Computed values

Crystal & Space group & System & Method & Remark & Result & expt. \\
\hline
Pt$_3$CuAl$_8$ & Cmmm & Al-site Ga (Ga$_\text{Al}$) (next to 4 Pt), 1/16 substitution & PET-OMAD-S (machine-learned potential) & - & ΔE$_{sub}$ 0.41 eV & - \\
Ta2NbGe6 & C222 & (001) surface, 20.2 Å film & PET-MAD-S 1.6 (machine-learned potential) & - & surface formation energy 1.71 J/m² & - \\
hexagonal NiSe & P63/mmc & - & DFT-PBEsol & - & density of states within about 0.2 eV of the Fermi energy 0.616 states/eV per atom; ⟨v$_F$⟩ 4.469 10⁵ m/s & - \\
Ta3CN2 & Cm & Bi substituting for Ta (6-fold site), 1 in 18 & r²SCAN+SOC & doubtful: it includes the strain energy of another functional's geometry & ΔE$_{sub}$ 8.85 eV & - \\
(100) Fe$_4$Co surface & C2/m & 3.5 Å slab & DFT (r2SCAN) & doubtful & density of states within about 0.2 eV of the Fermi energy 1.809 states/eV per atom & - \\
ScInS$_3$ & Cm & - & DFT (r2SCAN) & - & theoretical electronic band gap 1.53 eV & - \\
(100) Mg$_3$F$_2$Br$_4$ surface & I4/mmm & 3.9 Å slab & WC & - & CBM depth below vacuum 3.85 eV & - \\
W2MoReS8 & Pmm2 & neutral W vacancy (site 1 of 2), 24-atom cell, from the pure elements & rev-vdW-DF2 & doubtful: it includes the strain energy of another functional's geometry & E$_f$ 5.82 eV & - \\
beta-Si$_3$N$_4$ & - & Si-site Ga (Ga$_\text{Si}$), 1/12 substitution & DFT-PBEsol & - & ΔE$_{sub}$ 3.56 eV & - \\
auricupride (Cu$_3$Au) & - & (111) slab, 4.4 Å slab & DFT (r2SCAN) & - & theoretical electronic band gap 0.00 eV & bulk Cu3Au (Pm-3m): band gap = 0 eV (a metal, no gap) \\
BiSb$_3$Se$_2$S$_2$Te$_2$ & - & freestanding sheet & DFT-PBEsol & - & CBM depth below vacuum 4.91 eV & - \\
rhombohedral sodium bismuth fluoride & R$\bar{3}$m, No. 166 & Zn-for-Bi substitution (ZnBi), 1 in 4 & DFT (r2SCAN) & - & cell parameter a 4.001 Å; lattice constant c 18.10 Å; average distance from the impurity site to the 8 nearest atoms 2.295 Å; ΔV$_{atom}$/V$_{atom}$ -5.888 % & - \\
(110) rock-salt NaBr surface & - & 6.3 Å slab & DFT-PBE & doubtful: it includes the strain energy of another functional's geometry & surface formation energy 0.27 J/m² & NaBr (Fm-3m): surface energy = 0.178 J/m² ((001) face, extrapolated to 0 K, cleavage or contact angle) \\
MgAl$_2$H$_8$ & P$\bar{3}$m1 & - & SevenNet-0+D3(BJ) (machine-learned potential) & - & formation enthalpy -0.06 eV/atom & formation enthalpy = -23.1 kcal/mol \\
Ti$_2$HfCN$_2$ & Immm & Ti-site Bi (Bi$_\text{Ti}$), with 25% bismuth and -0.8% equibiaxial strain parallel to (100) in the ordered crystal's frame & DFT (r2SCAN) & - & density of states within about 0.4 eV of the Fermi energy 0.326 states/eV per atom & - \\
ScSbO$_4$ & Cmmm & Sc-site Mn (Mn$_\text{Sc}$), 1/4 substitution & DFT-PBE & - & cell parameter a 6.626 Å; b lattice parameter 7.011 Å; lattice constant c 3.132 Å; average distance from the impurity site to the 6 nearest atoms 2.040 Å; ΔV$_{atom}$/V$_{atom}$ -1.181 % & - \\